Simulation summary

compound; space group; theory; remark; top zone-centre optical mode [1/cm]
α-MgCl2; R-3m; optPBE-vdW; without LO-TO splitting; 337
Sc3Tl2InTe6; C2/m; GGA-PBEsol; without LO-TO splitting; 235